DFT results

formula	case	functional	remark	segregation energy from the film's middle (negative if favorable) [eV per Hf]
6-cation-layer unsupported (101) slab of anatase TiO$_2$ (space group I41/amd)	2×1, bare, 1 Hf for Ti per cell (39 Å²), dopants in the cation layer just beneath the outermost one	one-shot HSE06 on r²SCAN+rVV10 orbitals and geometries	the same calculation in r2SCAN+rVV10 missed its lab check	-0.048